{"compound": "noncentrosymmetric orthorhombic Pca2₁ polymorph of ZrO₂", "system": "+1% biaxially strained (111) film, homogeneous polarization reversal by polar/spacer layer interchange", "method": "GGA-PBEsol", "remark": "the same calculation in r2SCAN+rVV10 missed its lab check; real films switch at far lower fields", "intrinsic coercive field for forward switching, from the steepest slope of the energy path [MV/cm]": 10.2, "Ec (intrinsic, max. path slope, backward) [MV/cm]": 10.2}
{"compound": "La-doped polar orthorhombic Hf₀.₅Zr₀.₅O₂ (Pca2₁) with La on 6.25% of cation sites and charge-compensating vacancies on 1.56% of O sites", "system": "ε = +3% (biaxial), (001) film, Hf₁₅Zr₁₅La₂O₆₃ SQS supercell, uniform P reversal, oxygen moving across the cation planes via a Pbcm structure", "method": "GGA-PBEsol", "remark": "the same calculation in r2SCAN+rVV10 missed its lab check; real films switch at far lower fields", "intrinsic coercive field for forward switching, from the steepest slope of the energy path [MV/cm]": 15.4, "Ec (intrinsic, max. path slope, backward) [MV/cm]": 15.2}
{"compound": "Sc-doped polar orthorhombic Hf₀.₅Zr₀.₅O₂ (Pca2₁) with Sc on 12.5% of cation sites and charge-compensating vacancies on 3.12% of O sites", "system": "zero external stress, single Hf₁₄Zr₁₄Sc₄O₆₂ SQS cell, concerted ferroelectric switching by O migration across the cation layers via Pbcm", "method": "r²SCAN", "remark": "the same calculation in r2SCAN+rVV10 missed its lab check; real films switch at far lower fields", "intrinsic coercive field for forward switching, from the steepest slope of the energy path [MV/cm]": 19.6, "Ec (intrinsic, max. path slope, backward) [MV/cm]": 20.6}
{"compound": "wurtzite GaN with Sc on 41.7% of the cation sites", "system": "(0001) film at +2% biaxial strain, one quasi-random Ga28Sc20N48 cell, uniform polarization reversal through the layered hexagonal structure", "method": "r2SCAN+rVV10", "remark": "this method missed its lab check; real films switch at far lower fields", "intrinsic coercive field for forward switching, from the steepest slope of the energy path [MV/cm]": 14.9, "Ec (intrinsic, max. path slope, backward) [MV/cm]": 15.0}
{"compound": "orthorhombic Pca2_1 Hf₀.₅Zr₀.₅O₂ doped with Ge on 3.12% of the cation sites, with uncompensated vacancies on 3.12% of the O sites", "system": "fully relaxed, one Zr₁₆Hf₁₅GeO₆₂ SQS, uniform switching through the tetragonal P4_2/nmc structure", "method": "GGA-PBEsol", "remark": "the same calculation in r2SCAN+rVV10 missed its lab check; real films switch at far lower fields", "intrinsic coercive field for forward switching, from the steepest slope of the energy path [MV/cm]": 12.5, "Ec (intrinsic, max. path slope, backward) [MV/cm]": 7.0}
{"compound": "polar orthorhombic (Pca21) ZrO2 with La on 6.25% of the cation sites and compensating vacancies on 1.56% of the O sites, with the dopants filling adjacent cation planes in turn, normal to the polar phase's c axis", "system": "stress-free, Zr30La2O63 cell, uniform polarization reversal through the tetragonal structure", "method": "r²SCAN", "remark": "the same calculation in r2SCAN+rVV10 missed its lab check; real films switch at far lower fields", "intrinsic coercive field for forward switching, from the steepest slope of the energy path [MV/cm]": 10.4, "Ec (intrinsic, max. path slope, backward) [MV/cm]": 4.7}
{"compound": "polar orthorhombic (Pca21) ZrO2 with Y on 12.5% of the cation sites and F on 6.25% of the anion sites", "system": "stress-free, one quasi-random Zr28Y4O60F4 cell, uniform polarization reversal with the polar and spacer layers swapping roles", "method": "r2SCAN+rVV10", "remark": "this method missed its lab check; real films switch at far lower fields", "intrinsic coercive field for forward switching, from the steepest slope of the energy path [MV/cm]": 10.2, "Ec (intrinsic, max. path slope, backward) [MV/cm]": 5.2}
{"compound": "polar orthorhombic (Pca21) Hf0.5Zr0.5O2 with Ga on 6.25% of the cation sites and compensating vacancies on 1.56% of the O sites", "system": "(001) film at 0% biaxial strain, one quasi-random Hf15Zr15Ga2O63 cell, uniform polarization reversal with oxygen crossing the cation planes, through Pbcm", "method": "r²SCAN", "remark": "the same calculation in r2SCAN+rVV10 missed its lab check; real films switch at far lower fields", "intrinsic coercive field for forward switching, from the steepest slope of the energy path [MV/cm]": 17.4, "Ec (intrinsic, max. path slope, backward) [MV/cm]": 15.4}
{"compound": "polar orthorhombic (Pca21) HfO2 with Nb on 3.12% of the cation sites and N on 1.56% of the anion sites", "system": "stress-free, one quasi-random Hf31NbO63N cell, uniform polarization reversal with oxygen crossing the cation planes, through Pbcm", "method": "r²SCAN", "remark": "the same calculation in r2SCAN+rVV10 missed its lab check; real films switch at far lower fields", "intrinsic coercive field for forward switching, from the steepest slope of the energy path [MV/cm]": 20.2, "Ec (intrinsic, max. path slope, backward) [MV/cm]": 19.9}
{"compound": "wurtzite-type ZnO", "system": "(0001) thin film, in-plane biaxial strain -2%, homogeneous ferroelectric switching along the path through the planar h-BN-like configuration", "method": "GGA-PBEsol", "remark": "the same calculation in r2SCAN+rVV10 missed its lab check; real films switch at far lower fields", "intrinsic coercive field for forward switching, from the steepest slope of the energy path [MV/cm]": 39.8, "Ec (intrinsic, max. path slope, backward) [MV/cm]": 39.9}
{"compound": "La,Al-codoped polar orthorhombic (Pca2_1) Hf₀.₅Zr₀.₅O₂ with La on 3.12% and Al on 3.12% of the cation sites and compensating vacancies on 1.56% of the O sites", "system": "zero external stress, single Hf₁₅Zr₁₅LaAlO₆₃ SQS cell, concerted ferroelectric switching by O migration across the cation layers via Pbcm", "method": "DFT-LDA", "remark": "the same calculation in r2SCAN+rVV10 missed its lab check; real films switch at far lower fields", "intrinsic coercive field for forward switching, from the steepest slope of the energy path [MV/cm]": 17.8, "Ec (intrinsic, max. path slope, backward) [MV/cm]": 15.5}
{"compound": "polar orthorhombic (Pca21) Hf0.5Zr0.5O2 with Ce on 6.25% of the cation sites", "system": "(111) film at -2% biaxial strain, one quasi-random Hf15Zr15Ce2O64 cell, uniform polarization reversal with the polar and spacer layers swapping roles", "method": "DFT-LDA", "remark": "the same calculation in r2SCAN+rVV10 missed its lab check; real films switch at far lower fields", "intrinsic coercive field for forward switching, from the steepest slope of the energy path [MV/cm]": 8.9, "Ec (intrinsic, max. path slope, backward) [MV/cm]": 8.4}
{"compound": "polar orthorhombic (Pca21) HfO2 with N on 3.12% of the anion sites and compensating vacancies on 1.56% of the O sites", "system": "stress-free, Hf32O61N2 cell, uniform polarization reversal with the polar and spacer layers swapping roles", "method": "r2SCAN+rVV10", "remark": "this method missed its lab check; another path to the same state is lower; real films switch at far lower fields", "intrinsic coercive field for forward switching, from the steepest slope of the energy path [MV/cm]": 18.7, "Ec (intrinsic, max. path slope, backward) [MV/cm]": 14.5}
{"compound": "Y-doped polar orthorhombic ZrO₂ (Pca2₁) with Y on 6.25% of cation sites and charge-compensating vacancies on 1.56% of O sites", "system": "no applied stress, Zr₃₀Y₂O₆₃ quasirandom supercell (one configuration), homogeneous reversal via polar-spacer layer interchange", "method": "r²SCAN", "remark": "the same calculation in r2SCAN+rVV10 missed its lab check; real films switch at far lower fields", "intrinsic coercive field for forward switching, from the steepest slope of the energy path [MV/cm]": 7.6, "Ec (intrinsic, max. path slope, backward) [MV/cm]": 5.6}
{"compound": "polar orthorhombic (Pca21) ZrO₂ with Ce on 9.38% of the cation sites", "system": "zero external stress, single Zr₂₉Ce₃O₆₄ SQS cell, concerted ferroelectric switching by O migration across the cation layers via Pbcm", "method": "r²SCAN", "remark": "the same calculation in r2SCAN+rVV10 missed its lab check; real films switch at far lower fields", "intrinsic coercive field for forward switching, from the steepest slope of the energy path [MV/cm]": 14.0, "Ec (intrinsic, max. path slope, backward) [MV/cm]": 13.9}
{"compound": "Sr-doped polar orthorhombic ZrO₂ (Pca2₁) with Sr on 3.12% of cation sites and charge-compensating vacancies on 1.56% of O sites", "system": "(111) film, +1% biaxial strain, Zr₃₁SrO₆₃ SQS cell, homogeneous polarization switching with polar and spacer layers interchanged", "method": "DFT-LDA", "remark": "the same calculation in r2SCAN+rVV10 missed its lab check; real films switch at far lower fields", "intrinsic coercive field for forward switching, from the steepest slope of the energy path [MV/cm]": 8.2, "Ec (intrinsic, max. path slope, backward) [MV/cm]": 6.9}
{"compound": "Pca21-phase HfO₂ with yttrium on 6.25% of its cation sites, 1.56% of its O sites vacant to compensate and a further 1.56% vacant without compensation", "system": "fully relaxed, one Hf₃₀Y₂O₆₂ SQS, uniform switching through the tetragonal P4_2/nmc structure", "method": "r²SCAN", "remark": "the same calculation in r2SCAN+rVV10 missed its lab check; real films switch at far lower fields", "intrinsic coercive field for forward switching, from the steepest slope of the energy path [MV/cm]": 15.0, "Ec (intrinsic, max. path slope, backward) [MV/cm]": 12.7}
{"compound": "polar orthorhombic (Pca21) ZrO₂ with Ti on 6.25% of the cation sites", "system": "(001) film, 0% biaxial strain, Zr₃₀Ti₂O₆₄ SQS cell, homogeneous polarization switching with polar and spacer layers interchanged", "method": "r2SCAN+rVV10", "remark": "this method missed its lab check; real films switch at far lower fields", "intrinsic coercive field for forward switching, from the steepest slope of the energy path [MV/cm]": 9.3, "Ec (intrinsic, max. path slope, backward) [MV/cm]": 9.3}
{"compound": "polar orthorhombic (Pca21) ZrO2 with Ca on 3.12% of the cation sites and compensating vacancies on 1.56% of the O sites", "system": "(001) film at -1% biaxial strain, one quasi-random Zr31CaO63 cell, uniform polarization reversal with oxygen crossing the cation planes, through Pbcm", "method": "r2SCAN+rVV10", "remark": "this method missed its lab check; real films switch at far lower fields", "intrinsic coercive field for forward switching, from the steepest slope of the energy path [MV/cm]": 14.9, "Ec (intrinsic, max. path slope, backward) [MV/cm]": 14.9}
{"compound": "Sr-doped polar orthorhombic HfO₂ (Pca2₁) with Sr on 3.12% of cation sites and charge-compensating vacancies on 1.56% of O sites", "system": "Hf₃₁SrO₆₃ SQS (one configuration), (001) film strained biaxially by +1%, collective polarization reversal, o-t-o path", "method": "DFT-LDA", "remark": "the same calculation in r2SCAN+rVV10 missed its lab check; the tetragonal structure is no minimum here, so the path may pass by others; real films switch at far lower fields", "intrinsic coercive field for forward switching, from the steepest slope of the energy path [MV/cm]": 14.7, "Ec (intrinsic, max. path slope, backward) [MV/cm]": 11.4}
{"compound": "wz-AlN with In on 16.7% of all cation sites, added plane by plane to adjacent (0001) layers", "system": "homogeneous ferroelectric switching via the layered hexagonal (h-BN-like) state, Al₄₀In₈N₄₈ supercell, zero external stress", "method": "GGA-PBEsol", "remark": "the same calculation in r2SCAN+rVV10 missed its lab check; real films switch at far lower fields", "intrinsic coercive field for forward switching, from the steepest slope of the energy path [MV/cm]": 32.2, "Ec (intrinsic, max. path slope, backward) [MV/cm]": 32.6}
{"compound": "Lu-doped polar orthorhombic Hf₀.₅Zr₀.₅O₂ (Pca2₁) with Lu on 12.5% of cation sites and charge-compensating vacancies on 3.12% of O sites", "system": "no applied stress, Hf₁₄Zr₁₄Lu₄O₆₂ quasirandom supercell (one configuration), homogeneous reversal via polar-spacer layer interchange", "method": "r2SCAN+rVV10", "remark": "this method missed its lab check; real films switch at far lower fields", "intrinsic coercive field for forward switching, from the steepest slope of the energy path [MV/cm]": 6.5, "Ec (intrinsic, max. path slope, backward) [MV/cm]": 2.7}
{"compound": "Sc-doped polar orthorhombic ZrO₂ (Pca2₁) with Sc on 18.8% of cation sites and charge-compensating vacancies on 4.69% of O sites", "system": "zero external stress, single Zr₂₆Sc₆O₆₁ SQS cell, concerted ferroelectric switching by O migration across the cation layers via Pbcm", "method": "GGA-PBEsol", "remark": "the same calculation in r2SCAN+rVV10 missed its lab check; a more distorted form of the stress-free polar phase is lower; real films switch at far lower fields", "intrinsic coercive field for forward switching, from the steepest slope of the energy path [MV/cm]": 16.0, "Ec (intrinsic, max. path slope, backward) [MV/cm]": 15.7}
{"compound": "polar orthorhombic (Pca21) ZrO2 with La on 3.12% of the cation sites and Nb on 3.12% of the cation sites", "system": "stress-free, one quasi-random Zr30LaNbO64 cell, uniform polarization reversal with oxygen crossing the cation planes, through Pbcm", "method": "r²SCAN", "remark": "the same calculation in r2SCAN+rVV10 missed its lab check; real films switch at far lower fields", "intrinsic coercive field for forward switching, from the steepest slope of the energy path [MV/cm]": 14.6, "Ec (intrinsic, max. path slope, backward) [MV/cm]": 14.6}
{"compound": "Mn-doped polar orthorhombic HfO₂ (Pca2₁) with Mn on 6.25% of cation sites and charge-compensating vacancies on 3.12% of O sites", "system": "no applied stress, Hf₃₀Mn₂O₆₂ quasirandom supercell (one configuration), homogeneous reversal via polar-spacer layer interchange", "method": "GGA-PBEsol", "remark": "the same calculation in r2SCAN+rVV10 missed its lab check; real films switch at far lower fields", "intrinsic coercive field for forward switching, from the steepest slope of the energy path [MV/cm]": 14.0, "Ec (intrinsic, max. path slope, backward) [MV/cm]": 8.9}
{"compound": "polar orthorhombic (Pca21) HfO₂ with Ce on 6.25% of the cation sites", "system": "Hf₃₀Ce₂O₆₄ SQS (one configuration), (001) film strained biaxially by -1%, collective polarization reversal, o-t-o path", "method": "r²SCAN", "remark": "the same calculation in r2SCAN+rVV10 missed its lab check; real films switch at far lower fields", "intrinsic coercive field for forward switching, from the steepest slope of the energy path [MV/cm]": 16.9, "Ec (intrinsic, max. path slope, backward) [MV/cm]": 16.3}
{"compound": "polar orthorhombic (Pca21) HfO2 with Al on 6.25% of the cation sites and compensating vacancies on 1.56% of the O sites", "system": "stress-free, one quasi-random Hf30Al2O63 cell, uniform polarization reversal with the polar and spacer layers swapping roles", "method": "GGA-PBEsol", "remark": "the same calculation in r2SCAN+rVV10 missed its lab check; another path to the same state is lower; real films switch at far lower fields", "intrinsic coercive field for forward switching, from the steepest slope of the energy path [MV/cm]": 13.9, "Ec (intrinsic, max. path slope, backward) [MV/cm]": 10.6}
{"compound": "polar orthorhombic (Pca21) Hf₀.₂₅Zr₀.₇₅O₂ with Ce on 6.25% of the cation sites", "system": "fully relaxed, one Zr₂₃Hf₇Ce₂O₆₄ SQS, uniform switching through the tetragonal P4_2/nmc structure", "method": "r²SCAN", "remark": "the same calculation in r2SCAN+rVV10 missed its lab check; real films switch at far lower fields", "intrinsic coercive field for forward switching, from the steepest slope of the energy path [MV/cm]": 10.2, "Ec (intrinsic, max. path slope, backward) [MV/cm]": 9.9}
{"compound": "wurtzite-type AlN with scandium substituted on 25% of the cation sites", "system": "Al₃₆Sc₁₂N₄₈ SQS (one configuration), (0001) film strained biaxially by -2%, homogeneous +P to -P or reverse switching through the layered hexagonal structure", "method": "GGA-PBEsol", "remark": "the same calculation in r2SCAN+rVV10 missed its lab check; real films switch at far lower fields", "intrinsic coercive field for forward switching, from the steepest slope of the energy path [MV/cm]": 32.6, "Ec (intrinsic, max. path slope, backward) [MV/cm]": 32.2}
{"compound": "wurtzite-type AlN with gadolinium substituted on 33.3% of the cation sites", "system": "Al₃₂Gd₁₆N₄₈ SQS (one configuration), (0001) film strained biaxially by -2%, homogeneous +P to -P or reverse switching through the layered hexagonal structure", "method": "DFT-LDA", "remark": "the same calculation in r2SCAN+rVV10 missed its lab check; real films switch at far lower fields", "intrinsic coercive field for forward switching, from the steepest slope of the energy path [MV/cm]": 41.6, "Ec (intrinsic, max. path slope, backward) [MV/cm]": 40.4}
{"compound": "cation-codoped polar orthorhombic HfO₂ containing Sc (6.25% of cation sites) and Ta (6.25% of cation sites)", "system": "zero external stress, single Hf₂₈Sc₂Ta₂O₆₄ SQS cell, concerted ferroelectric switching by O migration across the cation layers via Pbcm", "method": "GGA-PBEsol", "remark": "the same calculation in r2SCAN+rVV10 missed its lab check; real films switch at far lower fields", "intrinsic coercive field for forward switching, from the steepest slope of the energy path [MV/cm]": 18.0, "Ec (intrinsic, max. path slope, backward) [MV/cm]": 17.9}
{"compound": "cation-codoped polar orthorhombic ZrO₂ containing In (6.25% of cation sites) and Ta (6.25% of cation sites)", "system": "fully relaxed, one Zr₂₈In₂Ta₂O₆₄ SQS, uniform switching through the tetragonal P4_2/nmc structure", "method": "GGA-PBEsol", "remark": "the same calculation in r2SCAN+rVV10 missed its lab check; real films switch at far lower fields", "intrinsic coercive field for forward switching, from the steepest slope of the energy path [MV/cm]": 9.9, "Ec (intrinsic, max. path slope, backward) [MV/cm]": 11.6}